Calculated properties

Sn<sub>6</sub>C<sub>5</sub>Ge in No. 25 was studied in r²SCAN, where its formation energy equals 0.71 eV per atom.

TiV<sub>2</sub>N<sub>3</sub> (titanium vanadium nitride) in No. 139 was studied in PET-MAD-S 1.6 (machine-learned potential), where its formation energy equals -1.46 eV per atom.

Within GGA-PBEsol, Li₂TiMoO₆ in R3, No. 146 (remark: doubtful: it includes the strain energy of another functional's geometry) is found to have a formation energy of -2.44 eV per atom.

SiGe in P3m1 was studied in revPBE, where its formation energy equals 0.04 eV per atom.

Within MACE-MPA-0 (machine-learned potential), Sn4ZnTe5 in I4/mmm is found to have a formation energy of -0.27 eV per atom.

Within GGA-PBEsol, ZnB₄Ge in Pmmm, No. 47 is found to have a formation energy of 0.41 eV per atom.

Within LDA, CoNi4Si10 in Immm (remark: doubtful: it includes the strain energy of another functional's geometry) is found to have a formation energy of -0.49 eV per atom.

Within PET-OMAD-S (machine-learned potential), Al<sub>4</sub>P<sub>3</sub>Bi in No. 38 is found to have a formation energy of -0.31 eV per atom.

Within r²SCAN, intermetallic PdCuSn<sub>8</sub> in No. 21 (remark: doubtful: it includes the strain energy of another functional's geometry) is found to have a formation energy of -0.01 eV per atom.

intermetallic NiFe<sub>5</sub>Pt<sub>2</sub> in No. 65 was studied in MACE-MPA-0 (machine-learned potential), where its formation energy equals -0.11 eV per atom.

BAl3Sb4 in Pmm2 was studied in PET-MAD-S 1.6 (machine-learned potential), where its formation energy equals 0.33 eV per atom.

TiMo<sub>2</sub>NiSi<sub>4</sub> (titanium molybdenum nickel silicide) in No. 6 was studied in r2SCAN+rVV10 (remark: doubtful: it includes the strain energy of another functional's geometry), where its formation energy equals -0.37 eV per atom.

Within SevenNet-l3i5 (machine-learned potential), MgAl2O4 in I4/mmm is found to have a formation energy of -1.91 eV per atom. In experiments on MgAl2O4 (spinel, Fd-3m), the formation enthalpy is -2299.9 kJ/mol.

Within PBE+D3(BJ), K<sub>5</sub>SeCl<sub>3</sub> in No. 189 (remark: doubtful: it includes the strain energy of another functional's geometry) is found to have a formation energy of -1.52 eV per atom.

Within r2SCAN+rVV10, HfZrTiO<sub>6</sub> (hafnium zirconium titanium oxide) in No. 156 (remark: doubtful: it includes the strain energy of another functional's geometry) is found to have a formation energy of -3.61 eV per atom.

MoSTe in No. 6 was studied in GGA-PBE (remark: doubtful: it includes the strain energy of another functional's geometry), where its formation energy equals -0.54 eV per atom.